Computed values

## ordered In0.5Ga0.5Te in I222
MACE-MPA-0 (machine-learned potential) results
mean atomic volume: 31.3 Å3/atom

## ordered Mg0.5Zn0.5O in Pmn21
PBE0@PBE results
computed band gap: 4.30 eV
experiment: Mg0.5Zn0.5O (alloy): band gap = 4.5 eV (film, metastable solid solution)

## NiCu3 in C2/m
r2SCAN meta-GGA results
mean atomic volume: 11.1 Å3/atom

## WFe2Al (110) surface in Fm-3m, 8.3 Å thin film
DFT (PBE) results
remark: not the ground state
magnetic moment per atom: 0.22 μ_B/atom

## Sb2Se2Te in R-3m, 2D sheet, 3 layers thick
PBEsol+D3 results
electron affinity χ: 4.71 eV

## NaKCl2 in R-3m
PET-OMat-S (machine-learned potential) results
mean atomic volume: 27.5 Å3/atom

## SrCdF4 (11-20) surface in R-3m, 7.9 Å thin film
revTPSS results
remark: doubtful: it includes the strain energy of another functional's geometry
surface formation energy: 0.44 J m-2

## ordered Ge0.25Si0.75 (001) surface in C2/m, slab thickness 6.7 Å, H-passivated
vdW-DF-cx results
electron affinity χ: 3.59 eV

## Ge2SiN4 in R3m, C on the N site (CN) (site 4 of 4), doped with 12.5% carbon
revPBE results
remark: doubtful
total spin magnetic moment of the cell: 0.256 Bohr magnetons
maximum atom-resolved spin moment: 0.047 Bohr magnetons

## ordered Cd0.2Zn0.8Se (100) surface in I-4m2, 4.0 Å thin film
DFT (PBEsol) results
mean NN distance: 2.386 Å
slab thickness d between the centres of the outermost atoms: 2.588 Å
shortest interatomic distance: 2.360 Å

## Sc2Ge2S5, Hf substituting for Sc in a sheet, 25% Hf
rev-vdW-DF2 results
remark: doubtful
workfunction: 5.66 eV

## V2CSi (11-20) surface in R-3m, 8.6 Å thin film
DFT (PBE) results
computed band gap: 0.00 eV

## ordered Ge0.25Si0.75O2 in C2/m, F on the O site (FO) (site 1 of 3), doped with 6.25% fluorine
DFT (PBE) results
unit cell dimension a: 8.676 Å
lattice parameter b: 5.554 Å
c lattice constant: 4.367 Å
avg. dopant–NN distance (3 neighbors): 1.954 Å
relative variation of the volume per atom: 3.787 %

## PtS2 (001) surface in Pnnm, 9.2 Å thin film
DFT (PBE) results
workfunction: 4.95 eV

## zinc-blende BP in F-43m, (110) surface, 9.6 Å film
DFT (PBE) results
electron affinity χ: 5.08 eV

## CdZn5Se6 in P3m1
SevenNet-0 (machine-learned potential) results
mean atomic volume: 24.7 Å3/atom

## In3P2As in P3m1, neutral P vacancy (VP) (site 1 of 2), 24-atom simulation cell
HSE06 hybrid DFT results
remark: doubtful
total spin magnetic moment of the cell: 0.500 Bohr magnetons
maximum atom-resolved spin moment: 0.051 Bohr magnetons

## Ag3Cd in P63/mmc, (0001) surface, 9.5 Å film
DFT (PBE) results
electronic density of states near the Fermi level (within about 0.2 eV): 0.449 states/eV per atom

## pyrite PtP2, neutral Li in an interstitial position (Li_i), 24-atom cell, Pt-rich growth conditions
revTPSS results
remark: doubtful: it includes the strain energy of another functional's geometry
defect formation enthalpy ΔHf: 1.62 eV

## Si5C in C2/m, As on the Si site (AsSi) (site 1 of 5), 1 in every 20 substituted
DFT (PBE) results
energy of substitution: 0.13 eV

## wurtzite Si0.5Ge0.5
GFN1-xTB (tight binding) results
mean atomic volume: 23.2 Å3/atom

## Na2AgSn in P63/mmc, (10-10) surface, 8.4 Å film
DFT (PBE) results
electronic density of states near the Fermi level (within about 0.2 eV): 0.719 states/eV per atom

## L12 Fe3Pd (111) surface in Pm-3m, 8.6 Å thin film
r2SCAN meta-GGA results
remark: doubtful: it includes the strain energy of another functional's geometry
surface formation energy: 2.02 J m-2

## Co2CrFe3O8 in R-3m
rigid-ion Morse (force field) results
remark: not the ground state
bulk modulus K: 179 GPa

## Si6GeC2Sn3 in Cm
r2SCAN meta-GGA results
density: 4.588 g cm⁻³
mean NN distance: 2.169 Å
unit cell dimension a: 15.94 Å
lattice parameter b: 3.257 Å
c lattice constant: 9.082 Å
conventional unit cell angle β: 107.5 deg

## Hf2RuNi in P4/mmm, (110) surface, 6.8 Å film
DFT (PBEsol) results
workfunction: 3.87 eV

## Hf3TiC4 in P4/mmm
PET-MAD-S 1.6 (machine-learned potential) results
enthalpy of formation: -1.07 eV atom⁻¹

## hcp Ni (0001) surface, 6.0 Å thin film
DFT (PBEsol) results
magnetic moment per atom: 0.65 μ_B/atom

## calcite-type CrBO3
PBE+U results
maximum atom-resolved spin moment: 3.003 Bohr magnetons

## AgCrS2 (11-20) surface in R3m, 6.9 Å thin film
DFT (PBEsol) results
mean NN distance: 2.309 Å
slab thickness d between the centres of the outermost atoms: 5.431 Å
shortest interatomic distance: 2.243 Å

## HfPtSe4 in P-3m1, La on the Pt site (LaPt), 1 in every 4 substituted
PBE+D3(BJ) results
energy of substitution: -1.89 eV

## Co2Ni3Si10 in Immm
r2SCAN meta-GGA results
enthalpy of formation: -0.42 eV atom⁻¹